Simulation summary

When YAuSn [P63mc] (DFT-r2SCAN optimised crystal structure) is calculated with r²SCAN + SOC + Boltzmann transport with a constant relaxation time (remark: the same calculation in r2SCAN missed its lab check on Hall coefficients for a constant mean free path; the mean Hall coefficient's sign depends on the scattering that is assumed), the ordinary weak-field Hall coefficient at 295 K (negative if electron-like) (field along a) is 138 ×10⁻¹⁰ m³/C, the ordinary weak-field Hall coefficient at 295 K (negative if electron-like) (field along c) is 210 ×10⁻¹⁰ m³/C and the ordinary weak-field Hall coefficient at 295 K (negative if electron-like) (averaged over directions) is 162 ×10⁻¹⁰ m³/C.

We ran ωB97X-D3(BJ) on gaseous IrCp(C2Me2)(CO) (name: (2-butyne)(carbonyl)(cyclopentadienyl)iridium) and found that its shortest Ir-C distance (center to ligand) is 1.827 Å, its longest Ir-C distance (center to ligand) is 2.298 Å, its C-Ir-C2Me2 angle is 91 degrees, its C-Ir-Cp angle is 137 degrees and its C2Me2-Ir-Cp angle is 132 degrees.

When Nb in place of Ti at the 180° domain wall on (110) in tetragonal PbTiO3 (with a and b clamped to SrTiO3, charge +1, defect at (0.5, 0.5, 0.5) of the non-polar parent's cell, one defect per 91 Å² of wall) is calculated with r²SCAN+rVV10 (remark: not checked against measurements; uncorrected for its images' field, which can attract the wall), the binding energy to the wall (positive if they attract) is 0.059 eV and the size of its energy difference between the two domains is 0.000 eV.

When an isolated system of one neutral lanthanum atom and one neutral lutetium atom (lowest state found, a positive value means Lu is the positive end of the dipole) is calculated with scalar-relativistic r²SCAN, the dipole moment (2.6 Å apart) is -3.65 D.

When the (301)[010] symmetric tilt GB in C11b-structure MoSi2 is calculated with DFT-r2SCAN, the shortest Mo-Mo distance is 3.03 Å, the shortest Mo-Si distance is 2.40 Å and the shortest Si-Si distance is 2.23 Å.

When an interstitial O2 molecule in amorphous In-Ga-Zn oxide (In:Ga:Zn = 2:1:3) (mean over sites beside voids) is calculated with HISS (remark: a learned potential made the glass; not checked against measurements, and a related check on crystals missed), the transition level below conduction band (0/-2) is 1.16 eV, the transition level below conduction band (0/-1) is 1.24 eV and the transition level below conduction band (-1/-2) is 1.05 eV.

We ran harmonic transition-state theory on RPBE//rev-vdW-DF2 on the reaction cyclo[C(CH3)CH2CH2CH2CH2CH]* → cyclo[C(CH3)CH2CH2CH2CHCH]* + H* on Mo(110) and found that its log10 of the backward rate constant in s⁻¹ (300 °C, per site at unit coverages) is 7.7 and its log10 of the reaction probability per collision from the gas (300 °C) is -7.4.

We ran scalar-relativistic r²SCAN on an isolated system of one neutral sodium atom and one neutral ruthenium atom (lowest-energy spin-unrestricted solution found) and found that its net number of unpaired spins (0.25 Å apart) is 1, its net number of unpaired spins (0.3 Å apart) is 1, its net number of unpaired spins (0.35 Å apart) is 1, its net number of unpaired spins (0.4 Å apart) is 1, its net number of unpaired spins (0.45 Å apart) is 1 and its net number of unpaired spins (0.5 Å apart) is 1.

We ran non-spin-polarized r²SCAN+rVV10//rev-vdW-DF2 on the elementary step SiCl2* + * → SiCl* + Cl* on Ru(0001) (remark: the same calculation in rev-vdW-DF2 missed its lab check; these minima needn't be the lowest) and found that its forward barrier from the local minimum just before the transition state is 0.079 eV and its reverse barrier from the local minimum just after the transition state is 0.871 eV.

When Mo/N-terminated β-Mo2N(001) with adsorbed CH3CHCH2 is calculated with r²SCAN+rVV10//rev-vdW-DF2 (remark: the same calculation in rev-vdW-DF2 missed its lab check), the adsorption energy (negative if bound) is -1.72 eV and the formation energy (against CH4(g) and H2(g)) is 1.45 eV.

When atomic O adsorbed on TiN(111), with a full layer of O in the places of the next N, and H on one O in three (areal density of adsorbates: 1.08 nm⁻²) is calculated with r²SCAN+rVV10 (remark: an idealized termination; a bond of the surface opens), the shortest bond from adsorbate O to surface Ti is 1.82 Å.

When Cl atom transfer from adsorbed Si2Cl6 to the Si-terminated TaSi2(10-12) surface, leaving SiCl2SiCl3* is calculated with harmonic transition-state theory on r²SCAN+rVV10//rev-vdW-DF2 (remark: the same calculation in rev-vdW-DF2 missed its lab check on barriers), the log10 of the forward rate constant in s⁻¹ (200 °C) is 7.8, the log10 of the forward rate constant in s⁻¹ (300 °C) is 8.5, the log10 of the forward rate constant in s⁻¹ (400 °C) is 9.1, the log10 of the backward rate constant in s⁻¹ (300 °C, per site at unit coverages) is -2.3 and the log10 of the reaction probability per collision from the gas (300 °C) is -4.2.

We ran DFT-PBEsol on BaPt2Cd4 [P42/mnm] (r2SCAN structure) and found that its mean Fermi velocity is 7.74 ×10⁵ m/s.

We ran DFT-r2SCAN on an In atom (bonded to 5 O at 2.15 to 2.18 Å) in amorphous multicomponent oxide with In, Ga and Zn cations in a mole ratio of 1:2:1 (defect-free quenched configuration #4) (remark: such values missed their lab check, which had only other elements; a learned potential made the glass) and found that its quadrupole coupling C_Q of ¹¹⁵In is 236 MHz and its field-gradient asymmetry η is 0.01.

We ran ωB97X-D3(BJ) on MoBr4 + NH3 → MoH(NH2)Br4 (gas phase, oxidative addition) and found that its N-H distance (broken bond, in the product) is 3.12 Å, its N-H Mayer bond order (broken bond, in the product) is 0.00, its Mo-N distance (new bond in the product) is 1.86 Å, its Mo-N Mayer bond order (new bond in the product) is 1.47, its Mo-H distance (new bond in the product) is 1.65 Å and its Mo-H Mayer bond order (new bond in the product) is 0.70.

When a Zn atom (bonded to 5 O; 3.99 Å from the defect) at interstitial H (charge -1; as H on metal; nearest metals Zn at 1.8 Å, Zn at 1.9 Å, In at 2.1 Å, Zn at 2.9 Å and Zn at 3.0 Å) in amorphous In-Zn oxide (In:Zn = 1:3) is calculated with LAK on r²SCAN geometries (remark: such values missed their lab check; a learned potential made the glass; usually not the lowest form at this charge), the quadrupole coupling C_Q of ⁶⁷Zn is -21.7 MHz.

When an ordered monolayer of the amine C8H19N (R-NH2 → RNH2*, R = octyl) on bare Cu(111) (5.21 molecules per nm², 2 per cell) is calculated with rev-vdW-DF2 (remark: this kind of calculation missed its lab check; not every molecule is bonded to the surface), the monolayer thickness (from the uncoated surface's top atom to the molecules', not counting H) is 12.0 Å.

When an unsupported nanowire of diameter 0.65 nm with its axis along [100], made of Ta [Im-3m] (periodic cell containing 6 atoms) is calculated with RPBE on rescaled r²SCAN geometries, the density of states at the Fermi level is 1.48 states/(eV atom).

When hydroxylated monoclinic HfO2(001), with 7.6 bridging OH per nm², after adsorbing 0.9 HCl per nm² (1.05 nm² cell) is calculated with r²SCAN+rVV10 (remark: from a provisional projection), the mean ICOHP of the intact back bonds to O before the modification (surface Hf bonded to 1 Cl of the added atoms) is -5.05 eV and the mean ICOHP of the intact back bonds to O after the modification (surface Hf bonded to 1 Cl of the added atoms) is -4.55 eV.

We ran r²SCAN-D4 on a saddle from the learned potential OrbMol-v2 on the gas-phase reaction MoO2Br2 + SiH(OSiH3)3 → Mo(OSi(OSiH3)3)(OH)Br2 (second reactant: a molecular model of a hydride; surface modeled: silica) (remark: not checked against measurements; DFT didn't confirm this saddle) and found that its transition-state electronic energy relative to the separated reactants (triplet path) is 207.4 kJ/mol.

When I/Ag(111) with 10.4 I atoms nm⁻² adsorbed on the originally clean surface (lateral cell area of 0.86 nm²) is calculated with r²SCAN+rVV10 (remark: a rebuilt layer, which a real surface needn't reach), the mean Bader charge before the modification (surface Ag bonded to 1 I of the added atoms) is 0.00 e, the mean Bader charge after the modification (surface Ag bonded to 1 I of the added atoms) is 0.08 e, the mean length of the intact back bonds to Ag before the modification (surface Ag bonded to 1 I of the added atoms) is 2.880 Å and the mean length of the intact back bonds to Ag after the modification (surface Ag bonded to 1 I of the added atoms) is 2.883 Å.

When Cu in place of one Al atom in the top plane of the Al/Co-terminated CoAl(110) surface is calculated with rev-vdW-DF2 (remark: this method missed its lab check on pure metals), the substitution energy (Cu taken from solid Cu, Al returned to solid Al) is 1.77 eV and the segregation energy (from the like site 4.1 Å deep, negative if this site is favored) is -0.03 eV.

When the gas-phase reaction MoCl(OiPr)4 → MoCl(OiPr)3 + OiPr is calculated with PBE0-D3(BJ) (remark: not checked against measurements), the bond dissociation enthalpy at 298 K is 269.3 kJ/mol and the reaction entropy at 298 K and 1 bar is 199 J/(mol K).

When perovskite-type CaTiO3 ((001) film clamped to the lattice of SrRuO3, space group Pmn21, pseudocubic axes a ≤ b, single domain at 0 K and fixed strain) is calculated with DFT-PBEsol (remark: the same calculation in r2SCAN+rVV10 missed its lab check; the cell is polar, so this may be a frozen ferroelectric's response; r2SCAN+rVV10 overestimates undoped CaTiO3's permittivity), the lowest principal static permittivity is 41.7, the middle principal static permittivity is 57.1 and the highest principal static permittivity is 67.8.

When an O atom (bonded to 3 In; 3.08 Å from the defect) at an O vacancy (charge 0; the missing O was bonded to 3 In and 1 Zn; nearest metals In at 1.3 Å, In at 2.1 Å, Zn at 2.2 Å, In at 2.9 Å and Ga at 3.0 Å) in InGaZnO4 in the amorphous phase is calculated with DFT-r2SCAN (remark: such values missed their lab check; a learned potential made the glass), the quadrupole coupling C_Q of ¹⁷O is 4.68 MHz and the field-gradient asymmetry η is 0.16.

When 3C-SiC (F-43m) with Al on 3.7% of the C sites (1.8×10²¹ cm⁻³) (periodic array of neutral dopants, at the undoped r2SCAN lattice, no spin-orbit coupling) is calculated with HSE06 on r²SCAN geometries (remark: not checked against measurements), the shift of the conduction band edge on doping (aligned at the host's cores) is 0.049 eV, the spectral weight kept by the conduction band edge is 93 %, the share of the conduction band edge on Al is 4.4 % and the spin splitting of the conduction band edge (minority minus majority) is 0.025 eV.

We ran harmonic transition-state theory on r²SCAN+rVV10//rev-vdW-DF2 on the reaction Al(CH3)2ClI* + Cu* → Al(CH3)ClI* + Cu(CH3)* on Al-terminated θ-CuAl2(001) (remark: the same calculation in rev-vdW-DF2 missed its lab check on barriers; the path may rise further; a lower minimum than the products' lies just after the saddle; only an estimate, as no saddle converged) and found that its log10 of the backward rate constant in s⁻¹ (300 °C, per site at unit coverages) is 7.3.

When the gas-phase reaction PdCl → Pd + Cl is calculated with PBE0-D3(BJ), the Pd-Cl distance to the leaving ligand in the reactant is 2.232 Å, the total Wiberg-Mayer bond order to the leaving ligand is 0.77, the relaxed force constant of the bond that breaks is 203 N/m, the Bader charge on the leaving ligand in the reactant is -0.50 e and the electronic dissociation energy to unrelaxed fragments is 289 kJ/mol.

We ran LAK ΔSCF on r²SCAN geometries on an O atom (neighbours Zn at 1.91 Å (which has 4 O), Zn at 2.00 Å (4 O), In at 2.11 Å (6 O); 2.09 Å from the defect) at an O vacancy holding one H (charge +1; as H on metal; the missing O was bonded to 1 In and 3 Zn; nearest metals Zn at 1.7 Å, In at 2.2 Å, Zn at 2.4 Å, Zn at 2.5 Å and In at 3.3 Å) in amorphous In-Zn oxide (In:Zn = 1:1) (remark: not checked against measurements; a learned potential made the glass; without the cell's charged background, about 0.2 eV higher per unit of positive charge) and found that its core-level O 1s binding-energy shift (relative to its element's mean in the defect-free film) is -0.46 eV.

We ran B3LYP-D4/C-PCM on the first transition state in the aqueous cleavage of the Hf-N bond of Hf(NH2)3-NHHf(NH2)3 (a cluster model of a nitrogen-rich nitride of Hf) by H3PO4 (3 further explicit waters, etchant at 1 mol/L, a path on which the metal first binds the new group; at this point: Hf-O forms) and found that its Hf-N distance (bond to the leaving group) is 2.098 Å, its magnitude of the imaginary frequency is 58 cm-1, its Hf-O distance (forming bond) is 3.478 Å and its angle between the forming bond and the bond to the leaving group is 83 degrees.

We ran CCSD(T)//PBE0-D3(BJ) on the gas-phase reaction Y(SMe)3 → Y(SMe)2 + SMe (remark: not checked against measurements) and found that its bond dissociation enthalpy at 298 K is 372.9 kJ/mol.

When tetragonal (P42/nmc) ZrO2 doped with La on 6.25% of the cation sites, with compensating vacancies on 1.56% and uncompensated vacancies on 1.56% of the O sites (stress-free, Zr30La2O62 SQS supercell, one configuration) is calculated with r²SCAN+rVV10 (remark: this method missed its lab check), the energy relative to the polar Pca21 phase is -6.5 meV per formula unit.